Formula  Symmetry  System  Functional  Result
MgZnHf2O6  Pmc2_1, No. 26  -  SevenNet-l3i5+D3(BJ) (machine-learned potential)  lowest optical phonon at the zone centre (negative if imaginary) -44.03 cm⁻¹
ZnCu  Pmma, No. 51  -  DFT-PBE  lowest optical phonon at the zone centre (negative if imaginary) 57.81 cm⁻¹
Li8TiO6  R-3  -  DFT-PBEsol  lowest optical phonon at the zone centre (negative if imaginary) 208.6 cm⁻¹; mean electronic relative permittivity 3.785; long-wavelength refractive index (mean over directions) 1.946; birefringence (extraordinary less ordinary index) 0.028
CdHgZnTe3  P3m1, No. 156  biaxially strained by -2.4% in the (0001) plane  PET-MAD-S 1.6 (machine-learned potential)  lowest optical phonon at the zone centre (negative if imaginary) 23.31 cm⁻¹